Simulation summary

1. HNMe2 adsorbed on Si(100)-(2×1), with one F on each dimer atom, coverage 0.85 per nm², intact: r2SCAN+rVV10 Q_Bader(adsorbate), net 0.07 e, change in vacuum level on adsorption -0.76 eV